Within DFT-LDA, the InAgAuY(110) surface (F-43m) (9.7 Å film) (remark: doubtful: it includes the strain energy of another functional's geometry) is found to have an E_surf of 1.28 J/m^2. Within r2SCAN meta-GGA, the Sc2Y2Ge2N(100) surface (I4/mmm) (10.6 Å film) is found to have an E_surf of 1.48 J/m^2. Within N12, the Pt6Y2P(0001) surface (R-3m) (5.7 Å film) (remark: doubtful: it includes the strain energy of another functional's geometry) is found to have an E_surf of 1.05 J/m^2. the CoRh2Ru(110) surface (P4/mmm) (5.6 Å film) was studied in DFT (PBEsol), where its E_surf equals 3.01 J/m^2. Within r2SCAN meta-GGA, the Cu2LiSi(110) surface (Fm-3m) (4.0 Å film) is found to have an E_surf of 0.87 J/m^2. Within HSE06 hybrid DFT, the Y3Ca(10-11) surface (P63/mmc) (8.5 Å film) (remark: doubtful: it includes the strain energy of another functional's geometry) is found to have an E_surf of 0.91 J/m^2. Within r2SCAN meta-GGA, the (010) surface of ScHf3Pt2 (Pmc21) (8.1 Å film) is found to have an E_surf of 2.09 J/m^2. Within PET-OMat-S (machine-learned potential), the AlNi4(001) surface (I4/m) (5.3 Å film) is found to have an E_surf of 2.30 J/m^2. Within PET-OMat-S (machine-learned potential), the GaInLa2(110) surface (P4/mmm) (5.4 Å film) is found to have an E_surf of 0.71 J/m^2. The (001) surface of Y2Pt6Si (C2/m) (11.7 Å film) was studied in r2SCAN+SOC (remark: doubtful: it includes the strain energy of another functional's geometry), where its E_surf equals 0.99 J/m^2. Within r2SCAN meta-GGA, the (110) surface of VW3Cr4 (P4/mmm) (10.5 Å film) is found to have an E_surf of 3.47 J/m^2. the Ga3Co6Fe(010) surface (P21/m) (6.0 Å film) was studied in SevenNet-l3i5 (machine-learned potential), where its E_surf equals 1.67 J/m^2.